Simulation summary

| formula | symmetry | method | result |
|---|---|---|---|
| BiSc6InN8 | C2/m, no. 12 | SevenNet-0 (machine-learned potential) | shear modulus (Hill average) 101.6 GPa; Young's modulus (Hill average) 261.7 GPa; Poisson's ratio (Hill average) 0.288; longitudinal speed of sound in a polycrystal 7.534 km/s; transverse speed of sound in a polycrystal 4.109 km/s; elastic Debye temperature 593.1 K |
| CdZnSn2O6 | R3, no. 146 | MACE-MPA-0 (machine-learned potential) | shear modulus (Hill average) 35.55 GPa; Young's modulus (Hill average) 97.67 GPa; elastic constant C11 248.1 GPa; elastic constant C12 124.5 GPa; elastic constant C13 74.90 GPa; elastic constant C33 162.1 GPa |